Simulation summary

Task: estimate the GGA-PBEsol result for orthorhombic CrTiHf2N4 [Pmm2] (+1.6% biaxial strain in the (100) plane).
Answer: longest distance from N to its first shell of neighbours 2.257 Å and strain normal to the (100) plane -0.931 %